Simulation summary

Task: estimate the PET-MAD-S 1.6 (machine-learned potential) result for Zn5S4Se (R3m).
Answer: ΔE<sub>f</sub> -1.0 eV per atom

Q: What does rev-vdW-DF2 give for AlNbBi2Cl2 (P2/m)?
A: The ΔE<sub>f</sub> is -0.4 eV per atom.

Task: estimate the PBE+U result for Co3TeO6 (P-1).
Answer: ΔE<sub>f</sub> -1.4 eV per atom

Q: What does revPBE+D3(BJ) give for Bi<sub>2</sub>Na (Fd-3m) (remark: doubtful: it includes the strain energy of another functional's geometry)?
A: The ΔE<sub>f</sub> is -0.1 eV per atom.

Q: What does vdW-DF-C09 give for NiPdTe<sub>4</sub> (P2/m)?
A: The ΔE<sub>f</sub> is -0.2 eV per atom.

Q: What does PBE+D3(BJ) give for MoNbSSe<sub>3</sub> (P3m1)?
A: The ΔE<sub>f</sub> is -0.8 eV per atom.

Task: estimate the SevenNet-0 (machine-learned potential) result for ZnHgF<sub>4</sub> (Cmmm).
Answer: ΔE<sub>f</sub> -1.8 eV per atom

Q: What does PET-OMAD-S (machine-learned potential) give for AlSc<sub>4</sub>InSb<sub>6</sub> (Cm)?
A: The ΔE<sub>f</sub> is -0.3 eV per atom.